Calculated properties

| Formula | Symmetry | Method | Result |
|---|---|---|---|
| C₂₂H₃₂CuF₂N₄O₆ | P1̄, #2 | r2SCAN+rVV10 | average Bader charge of N -1.13 e; average Bader charge of H 0.17 e; average Bader charge of Cu 1.07 e; average Bader charge of C 0.32 e; average Bader charge of O -1.26 e; average Bader charge of F -0.69 e |
| Sr₅Sb₂O₂ | Ima2, #46 | r2SCAN+rVV10 | average Bader charge of Sr 1.44 e; average Bader charge of Sb -2.05 e; average Bader charge of O -1.54 e |
| CdAuSr | Pnma, #62 | DFT (r2SCAN) | average Bader charge of Sr 1.38 e; average Bader charge of Au -1.29 e; average Bader charge of Cd -0.09 e |
| NaIBr | C2/m, #12 | r2SCAN+rVV10 | average Bader charge of Na 0.88 e; average Bader charge of I -0.09 e; average Bader charge of Br -0.79 e |
| C18H22N2O10 | P-1 | r2SCAN+rVV10 | average Bader charge of C 0.40 e; average Bader charge of H 0.36 e; average Bader charge of O -1.25 e; average Bader charge of N -1.32 e |
| C₁₂H₉EuN₂O₈ | Cc, #9 | r2SCAN+rVV10 | average Bader charge of N -1.33 e; average Bader charge of H 0.40 e; average Bader charge of Eu 2.20 e; average Bader charge of C 0.58 e; average Bader charge of O -1.26 e |
| ZnAuAgHf | F4̄3m, #216 | DFT (r2SCAN) | average Bader charge of Hf 1.67 e; average Bader charge of Ag -0.27 e; average Bader charge of Au -1.22 e; average Bader charge of Zn -0.18 e |
| Sm3RuO7 | Amm2 | DFT (r2SCAN) | average Bader charge of Sm 2.21 e; average Bader charge of Ru 2.13 e; average Bader charge of O -1.25 e |